Simulation summary

With r2SCAN ΔSCF on r2SCAN+rVV10 geometries, we obtain for a C atom (bonded to H, N and 2 C; one of 4 alike) of intact adsorbed bis(N,N'-diisopropylacetamidinato)magnesium on hydroxylated α-cristobalite SiO₂(101) (single silanols, 4.9 OH/nm²) (adsorption density 0.61 nm⁻²) (remark: not checked against measurements; at best metastable, as a reacted form is lower) a core-level C 1s binding-energy shift (relative to C bonded to H, N and 2 C in gaseous Mg(iPr-amd)2) of 0.06 eV, an initial-state part of the C 1s shift (relative to C bonded to H, N and 2 C in gaseous Mg(iPr-amd)2) of 0.61 eV and a final-state (screening) part of the C 1s shift (relative to C bonded to H, N and 2 C in gaseous Mg(iPr-amd)2) of -0.55 eV.